Calculated properties

| Compound | Space group | Functional | Result |
|---|---|---|---|
| TaLaSr$_{2}$O$_{6}$ | P4/mmm | r2SCAN | mass per unit volume 6.075 g/cm3; average nearest-neighbor distance ⟨d$_{NN}$⟩ 2.247 Å; a-axis lattice constant 4.321 Å; cell length c 8.655 Å; average La-site bond length (6 nearest neighbors) 2.250 Å |
| Sn$_{3}$C$_{2}$ | R3m | rev-vdW-DF2 | mass per unit volume 6.392 g/cm3; average nearest-neighbor distance ⟨d$_{NN}$⟩ 2.192 Å; a-axis lattice constant 3.509 Å; cell length c 55.56 Å; average distance from the Sn site to its first coordination shell 2.309 Å |